Calculated properties

MACE-MPA-0 (machine-learned potential) gives hexagonal Rb₂Ga₂SiGe (P-6m2, #187) a formation energy of -0.1 eV/atom.

HSE06 predicts that Ca4Al3GaO10 (C2/m) has a formation energy of -2.9 eV/atom.

PBEsol predicts that cubic Li₂RuZnC₆N₆ (Fm-3m, #225) (remark: without LO-TO splitting) has a highest zone-center phonon of 2200 cm-1.

r2SCAN predicts that V5Pb (Cmmm) (remark: without LO-TO splitting) has a highest zone-center phonon of 320 cm-1.

LDA predicts that rhombohedral TaV₂S₆ (tantalum vanadium sulfide) (R-3, #148) has a magnetic moment of 0.2 μB/atom.

HSE06 predicts that chalcopyrite AgGaS₂ (biaxial ε∥ = +1.5%, (110) plane) has a computed smallest direct gap of 2.175 eV, an energy relative to the unstrained cell of 3.202 meV/atom and a mean in-plane stress, positive in tension of 1.562 GPa. In the lab, unstrained AgGaS2 (I-42d) shows a band gap of 2.7 eV (300 K, thermal gap).

r2SCAN gives La4Ni3O8 (I4/mmm) a lowest optical phonon at the zone centre (negative if imaginary) of 49.07 cm⁻¹.

HSE06 gives trigonal Sc₂AlN₃ (scandium aluminum nitride) (P-3m1, #164) (biaxial ε∥ = -1.5%, (0001) plane) a computed smallest direct gap of 2.925 eV.

rigid-ion Morse (force field) predicts that tetragonal Mg₅ZnO₆ (magnesium zinc oxide) (P4/mmm, #123) (biaxial ε∥ = +1%, (001) plane) has a volume of 10 Å³/atom.

r2SCAN+rVV10 gives monoclinic In₂PbGeTe₂ (Cm, #8) (biaxial ε∥ = +3%, (001) plane) an energy relative to the unstrained cell of 13.45 meV/atom and a mean in-plane stress, positive in tension of 1.940 GPa.

rSCAN predicts that tetragonal Ba₂TaSnO₆ (barium tantalum tin oxide) (P4/mmm, #123) (under 8 GPa pressure) has a density of states within about 0.2 eV of the Fermi level of 0.263 states/eV per atom.

HSE03 predicts that Hf3TiC4 (Pm-3m) has a computed band gap of 0.0 eV.

r2SCAN+SOC gives tetragonal Ti₂Pt₂Ni₂InAl (P-4m2, #115) a computed band gap of 0.0 eV.

HSE06 gives tetragonal MnCo₂FeN (manganese cobalt iron nitride) (P4/mmm, #123) a density of states within about 0.2 eV of the Fermi level of 0.063 states/eV per atom, a spin polarisation near the Fermi level of 64.40 % and a largest spin moment on one atom of 3.682 μB.

PBEsol+DMFT predicts that tetragonal Sc-Co-Fe compound Sc₅Co₄Fe (P4/mmm, #123) has a largest lasting moment of a d shell in the paramagnet of 1.742 μB, a largest instantaneous moment of a d shell of 2.261 μB and a mass enhancement of the quasiparticles of 2.727.

PBEsol predicts that Heusler ZrPd₂Al (biaxial ε∥ = +2%, (001) plane) has a volume of 16 Å³/atom.

r2SCAN predicts that MgZnSSe (Cc) has a mean electronic relative permittivity of 4.854 and a long-wavelength refractive index (mean over directions) of 2.203.

LDA gives trigonal Sr₂OsO₆ (strontium osmium oxide) (P-3, #147) a formation energy of -2.3 eV/atom.

optB86b-vdW gives trigonal SrCdZn₂Si₂ (strontium cadmium zinc silicide) (P-3m1, #164) a volume of 20 Å³/atom.

r2SCAN gives trigonal Rh-Au-Sn compound RhAuSn₂ (P-3m1, #164) (in the NiAuSn₂ lattice) a mean distance to the nearest neighbour of 2.658 Å and a mean distance from the Rh site to its 8 nearest neighbours of 2.659 Å.

LDA gives monoclinic Mg₃ZnS₃Te (Pm, #6) (remark: doubtful: it includes the strain energy of another functional's geometry) a formation energy of -1.2 eV/atom.

PBEsol gives cubic Ba₂ZnSeO₆ (Fm-3m, #225) a formation energy of -1.8 eV/atom.

PBEsol gives hexagonal Mn-Sn compound MnSn (P6/mmm, #191) a lowest optical phonon at the zone centre (negative if imaginary) of 101.3 cm⁻¹.

PBEsol predicts that monoclinic Ca₃AlGa₂Si₂NbO₁₄ (C2, #5) has a formation energy of -2.8 eV/atom.

r2SCAN+SOC predicts that monoclinic Ba₄Y₃LuO₁₀ (barium yttrium lutetium oxide) (Cm, #8) (biaxial ε∥ = -3%, (010) plane) has a computed smallest direct gap of 2.910 eV.

r2SCAN predicts that orthorhombic WTi₃N₄ (tungsten titanium nitride) (Pmm2, #25) has a volume of 10 Å³/atom.

PBEsol+DMFT gives cubic Gd-Pd-In compound GdPd₂In (Fm-3m, #225) a largest lasting moment of a d shell in the paramagnet of 0.000 μB, a largest instantaneous moment of a d shell of 0.731 μB and a mass enhancement of the quasiparticles of 1.010.

r2SCAN gives wurtzite CdO (uniaxial [1-100] strain of -1%) a lattice constant c of 5.695 Å, a density of 6.476 g/cm³, a mean distance to the nearest neighbour of 2.199 Å, a shortest distance from Cd to its first shell of neighbours of 2.199 Å, a longest distance from Cd to its first shell of neighbours of 2.226 Å and a mean transverse strain of 0.491 %. Experimentally, unstrained CdO (rock-salt, Fm-3m) has a density of 8.15 g/cm³.

PBEsol predicts that tetragonal Sc₂GaN₃ (scandium gallium nitride) (I4/mmm, #139) (biaxial ε∥ = +1%, (001) plane) has a computed smallest direct gap of 0.420 eV.

HSE06 gives trigonal Ta₂Nb₃VC₃ (tantalum niobium vanadium carbide) (P3m1, #156) a computed band gap of 0.0 eV.

rVV10 predicts that orthorhombic WO₂Cl₂ (Pmc2₁, #26) (biaxial ε∥ = -3%, (100) plane) has an energy relative to the unstrained cell of 23.67 meV/atom and a mean in-plane stress, positive in tension of -6.027 GPa.

r2SCAN gives rhombohedral Ta₂WB₆ (tantalum tungsten boride) (R-3m, #166) a lowest optical phonon at the zone centre (negative if imaginary) of 90.72 cm⁻¹.